Simulation summary

1. SnO2 (P42/mnm) with H on 3.12% of the O sites (1.7×10²¹ cm⁻³), periodic array of neutral dopants, at the undoped r2SCAN lattice, no spin-orbit coupling: LAK on r2SCAN geometries (remark: not checked against measurements) free-electron density normalized to the dopant density (n/N_dop) 1